Simulation summary

Task: estimate the r2SCAN+rVV10 result for Mo(CO)6 adsorbed on a full inhibitor layer of hexafluoroacetylacetone (enol) (bound by Hhfac → C5HO2F6* + ½ H2; 2.6 per nm²), less one molecule per cell, on bare Mo(110) (1.54 nm² cell) (remark: not checked against measurements).
Answer: molecular adsorption energy, E(surface + molecule) − E(surface) − E(molecule) -1.04 eV

Q: What does HSE06-D3(BJ)//r2SCAN+rVV10 give for MoO2Br2 adsorbed on a full inhibitor layer of acetylacetone (enol) (bound by Hacac + NH2* → C5H7O2* + NH3; 3.4 per nm²), less one molecule per cell, on amorphous Si3N4 with 4.3 NH2 and 4.3 NH per nm² (1.16 nm² cell) (remark: not checked against measurements; one patch of a glass that a learned potential made; the slab has a lower form)?
A: The molecular adsorption energy, E(surface + molecule) − E(surface) − E(molecule) is -0.98 eV.

Q: What does HSE06-D3(BJ)//r2SCAN+rVV10 give for MoF6 adsorbed on a full inhibitor layer of ethanol (bound by EtOH + OH* → C2H5O* + H2O; 3.4 per nm²), less one molecule per cell, on non-crystalline SiO₂ with 4.1 surface OH groups per square nanometer (1.45 nm² cell) (remark: not checked against measurements; one patch of a glass that a learned potential made; the slab has a lower form)?
A: The molecular adsorption energy, E(surface + molecule) − E(surface) − E(molecule) is -0.37 eV.

Task: estimate the rev-vdW-DF2//r2SCAN+rVV10 result for (cyclopentadienyl)tris(dimethylamido)hafnium adsorbed on a full inhibitor layer of hexafluoroacetylacetone (enol) (bound by Hhfac → C5HO2F6* + ½ H2; 2.7 per nm²) on bare Cu(111) slab (1.48 nm² cell) (remark: not checked against measurements).
Answer: molecular adsorption energy, E(surface + molecule) − E(surface) − E(molecule) -0.53 eV

Q: What does HSE06-D3(BJ)//r2SCAN+rVV10 give for MoOCl4 adsorbed on non-crystalline Al₂O₃ with 7.2 surface OH groups per square nanometer (1.11 nm² cell) (remark: not checked against measurements; includes a surface proton's move; one patch of a glass that a learned potential made; the slab has a lower form)?
A: The molecular adsorption energy, E(surface + molecule) − E(surface) − E(molecule) is -1.74 eV.

Q: What does r2SCAN+rVV10 give for H2 adsorbed on a full inhibitor layer of acetylacetone (enol) (bound by Hacac + OH* → C5H7O2* + H2O; 2.0 per nm²) on non-crystalline TiO₂ with 4.1 surface OH groups per square nanometer (1.46 nm² cell) (remark: this method missed its lab check on layers' densities and losses; one patch of a glass that a learned potential made)?
A: The molecular adsorption energy, E(surface + molecule) − E(surface) − E(molecule) is -0.13 eV.

Task: estimate the RPBE//r2SCAN+rVV10 result for CF3COOH adsorbed on bare W(110) slab (1.13 nm² cell) (remark: not checked against measurements).
Answer: molecular adsorption energy, E(surface + molecule) − E(surface) − E(molecule) -0.88 eV

Task: estimate the ωB97M-V//r2SCAN+rVV10 result for H2O adsorbed on a full inhibitor layer of trichloro(propyl)silane (bound by Si(nPr)Cl3 + H* → SiC3H7Cl2* + HCl; 2.5 per nm²) on amorphous HfO2 with 6.7 OH per nm² (1.19 nm² cell) (remark: r2SCAN+rVV10 missed its lab check on layers' densities and losses; one patch of a glass that a learned potential made).
Answer: molecular adsorption energy, E(surface + molecule) − E(surface) − E(molecule) -0.80 eV